Simulation summary

- unsupported (001) nanosheet comprising 6 cationic layers of orthorhombic Pca21-ZrO2, polar axis c, with 1 × (O replaced by 2 Cl) on each face per 27 Å² cell, faces named by its polarization as cut: one-shot HSE06 on r2SCAN+rVV10 orbitals and geometries (remark: not checked against measurements; the film left that phase as it relaxed, and what it became depends on the search; rough, as the bare film leaves this phase) substitution energy per O replaced with 2 Cl, relative to the clean slab, with HCl as reactant and H2O as by-product (negative if exothermic) -0.543 eV